r²SCAN run on tetragonal La2Pt4AgAs3 in P-4m2 finished: N_5d(EF) of La in states/(eV·La atom) = 0.53, N_4f(EF) of La in states/(eV·La atom) = 0.10, N_5d(EF) of Pt in states/(eV·Pt atom) = 0.40, N_4d(EF) of Ag in states/(eV·Ag atom) = 0.062, N_4s(EF) of As in states/(eV·As atom) = 0.062, N_4p(EF) of As in states/(eV·As atom) = 0.40